Computed values

1. Hf3N4 in Fd-3m, at 600 K: r²SCAN third-order force as a percentage of the second-order force for classical thermal displacements 18, four-phonon percentage of the total scattering rate of heat-carrying phonons 10, percentage of lattice thermal conductivity from wave-like tunnelling 12
2. Ca1 Mn1 Se2 in #166, T = 600 K: r²SCAN third-order force as a percentage of the second-order force for classical thermal displacements 30, four-phonon percentage of the total scattering rate of heat-carrying phonons 31, percentage of lattice thermal conductivity from wave-like tunnelling 21
3. Cu2ZnO4 in I41/amd, at 600 K: r²SCAN third-order force as a percentage of the second-order force for classical thermal displacements 24, four-phonon percentage of the total scattering rate of heat-carrying phonons 13, percentage of lattice thermal conductivity from wave-like tunnelling 6
4. NiGaAlO4 in Imma, at 600 K: r²SCAN+U third-order force as a percentage of the second-order force for classical thermal displacements 20, four-phonon percentage of the total scattering rate of heat-carrying phonons 5, percentage of lattice thermal conductivity from wave-like tunnelling 4
5. magnesium indium oxide in #74, T = 300 K: r²SCAN third-order force as a percentage of the second-order force for classical thermal displacements 18, four-phonon percentage of the total scattering rate of heat-carrying phonons 3, percentage of lattice thermal conductivity from wave-like tunnelling 1
6. Ca2 N8 Si5 in #9, T = 600 K: r²SCAN third-order force as a percentage of the second-order force for classical thermal displacements 17, four-phonon percentage of the total scattering rate of heat-carrying phonons 19, percentage of lattice thermal conductivity from wave-like tunnelling 32
7. Ag1 In1 Te4 Zn2 in #121, T = 300 K: r²SCAN+rVV10 third-order force as a percentage of the second-order force for classical thermal displacements 22, four-phonon percentage of the total scattering rate of heat-carrying phonons 24, percentage of lattice thermal conductivity from wave-like tunnelling 2
8. BiF3 in Pnma, at 300 K: r²SCAN third-order force as a percentage of the second-order force for classical thermal displacements 18, four-phonon percentage of the total scattering rate of heat-carrying phonons 13, percentage of lattice thermal conductivity from wave-like tunnelling 32
9. Ba2CuO3 in Immm, at 600 K: r²SCAN third-order force as a percentage of the second-order force for classical thermal displacements 26, four-phonon percentage of the total scattering rate of heat-carrying phonons 10, percentage of lattice thermal conductivity from wave-like tunnelling 9
10. D022 TaNi3 in I4/mmm, at 300 K: r²SCAN third-order force as a percentage of the second-order force for classical thermal displacements 13, four-phonon percentage of the total scattering rate of heat-carrying phonons 6, percentage of lattice thermal conductivity from wave-like tunnelling 1
11. C2 Mg1 O6 V1 in #148, T = 600 K: r²SCAN+U third-order force as a percentage of the second-order force for classical thermal displacements 17, four-phonon percentage of the total scattering rate of heat-carrying phonons 17, percentage of lattice thermal conductivity from wave-like tunnelling 6
12. lithium zinc thiophosphate in #82, T = 600 K: r²SCAN third-order force as a percentage of the second-order force for classical thermal displacements 25, four-phonon percentage of the total scattering rate of heat-carrying phonons 25, percentage of lattice thermal conductivity from wave-like tunnelling 8
13. Al4 Mn3 O12 Y1 in #204, T = 600 K: r²SCAN+U third-order force as a percentage of the second-order force for classical thermal displacements 16, four-phonon percentage of the total scattering rate of heat-carrying phonons 12, percentage of lattice thermal conductivity from wave-like tunnelling 20
14. Ca2 F2 Te1 in #139, T = 600 K: r²SCAN third-order force as a percentage of the second-order force for classical thermal displacements 26, four-phonon percentage of the total scattering rate of heat-carrying phonons 20, percentage of lattice thermal conductivity from wave-like tunnelling 12
15. Ba1 O8 P2 Rh1 in #12, T = 300 K: r²SCAN third-order force as a percentage of the second-order force for classical thermal displacements 14, four-phonon percentage of the total scattering rate of heat-carrying phonons 21, percentage of lattice thermal conductivity from wave-like tunnelling 9
16. Ba3 Ga2 Ge4 O14 in #150, T = 300 K: r²SCAN third-order force as a percentage of the second-order force for classical thermal displacements 16, four-phonon percentage of the total scattering rate of heat-carrying phonons 5, percentage of lattice thermal conductivity from wave-like tunnelling 9
17. CrV(PO4)2F2 in P-1, at 600 K: r²SCAN+U third-order force as a percentage of the second-order force for classical thermal displacements 21, four-phonon percentage of the total scattering rate of heat-carrying phonons 13, percentage of lattice thermal conductivity from wave-like tunnelling 14
18. zinc oxide in #160, T = 300 K: r²SCAN third-order force as a percentage of the second-order force for classical thermal displacements 22, four-phonon percentage of the total scattering rate of heat-carrying phonons 16, percentage of lattice thermal conductivity from wave-like tunnelling 1
19. xenotime YPO4 in I41/amd, at 600 K: r²SCAN third-order force as a percentage of the second-order force for classical thermal displacements 18, four-phonon percentage of the total scattering rate of heat-carrying phonons 11, percentage of lattice thermal conductivity from wave-like tunnelling 6
20. InAlO2 in R-3m, at 300 K: r²SCAN (remark: These force constants put the top of the spectrum at 704 cm⁻¹, where frozen waves give 798, so the fit is doubtful) third-order force as a percentage of the second-order force for classical thermal displacements 13, four-phonon percentage of the total scattering rate of heat-carrying phonons 10, percentage of lattice thermal conductivity from wave-like tunnelling 0.00
21. Au1 I2 K5 O2 in #55, T = 300 K: r²SCAN+rVV10 third-order force as a percentage of the second-order force for classical thermal displacements 26, four-phonon percentage of the total scattering rate of heat-carrying phonons 10, percentage of lattice thermal conductivity from wave-like tunnelling 16
22. Ag2 P2 Th1 in #164, T = 300 K: r²SCAN third-order force as a percentage of the second-order force for classical thermal displacements 20, four-phonon percentage of the total scattering rate of heat-carrying phonons 33, percentage of lattice thermal conductivity from wave-like tunnelling 3
23. Ba3AlO4 in Pnma, at 300 K: r²SCAN third-order force as a percentage of the second-order force for classical thermal displacements 19, four-phonon percentage of the total scattering rate of heat-carrying phonons 9, percentage of lattice thermal conductivity from wave-like tunnelling 16
24. AgFe2GaTe4 in I-42m, at 300 K: r²SCAN+rVV10 third-order force as a percentage of the second-order force for classical thermal displacements 23, four-phonon percentage of the total scattering rate of heat-carrying phonons 26, percentage of lattice thermal conductivity from wave-like tunnelling 2